Calculations on an ordered monolayer of the thiol C4H10S (R-SH → RS* + ½ H2, R = butyl) on bare Cu(111) (3.64 molecules per nm², 1 per cell) with BEEF-vdW on rev-vdW-DF2 geometries (remark: not checked against measurements; without the metal adatoms that real thiolates bind) yield a reaction energy per molecule (from the uncoated surface and the gas, negative if favourable) of -0.92 eV.